In (space group I4/mmm, no. 139), neutral N at an interstitial site (N_i), supercell size: 27 atoms by DFT (PBE) => DOS near EF (about ±0.4 eV) 0.457 states/eV per atom
NiAl2 (space group I4/mmm, no. 139), neutral C at an interstitial site (C_i), supercell size: 27 atoms by LAK => DOS near EF (about ±0.4 eV) 0.308 states/eV per atom
HfIr3 (space group Pm-3m, no. 221), Y dopant on a Hf site (Y_Hf), sublattice concentration 1/8 by DFT (PBE) => DOS near EF (about ±0.4 eV) 0.755 states/eV per atom
ordered WGe0.5Si1.5 (space group P2/m, no. 10), neutral Si on the Ge site (Si_Ge), supercell size: 24 atoms by revTPSS => DOS near EF (about ±0.4 eV) 0.143 states/eV per atom
rhombohedral Bi (space group R-3m, no. 166), substitutional Pb dopant (Pb_Bi), 6.25% Pb-doped by DFT (PBE) (remark: doubtful) => DOS near EF (about ±0.4 eV) 0.308 states/eV per atom
ordered Mo0.875W0.125 (space group Im-3m, no. 229), Au dopant on a W site (Au_W), sublattice concentration 1/4 by TPSS (remark: doubtful: the average over energy may be far from the value at the Fermi level itself, and can even change the other way) => DOS near EF (about ±0.4 eV) 0.664 states/eV per atom
Ga3AsSb2 (space group P3m1, no. 156) by RPBE (remark: doubtful) => DOS near EF (about ±0.4 eV) 0.042 states/eV per atom
IrPtGe2 (space group Pmn21), (100) surface, 7.4 Å film by DFT (PBEsol) => DOS near EF (about ±0.4 eV) 0.521 states/eV per atom
A15 Ta3Ge by r²SCAN+SOC => DOS near EF (about ±0.4 eV) 0.823 states/eV per atom
Al2Cu (space group P2/m, no. 10) by DFT (PBE) => DOS near EF (about ±0.4 eV) 0.313 states/eV per atom
Zr2Rh (space group I4/mcm, no. 140), Au dopant on a Rh site (Au_Rh), sublattice concentration 1/8 by DFT (r2SCAN) => DOS near EF (about ±0.4 eV) 1.179 states/eV per atom
MgZn2As2P4 (space group P-42m) by DFT (r2SCAN) => DOS near EF (about ±0.4 eV) 0.244 states/eV per atom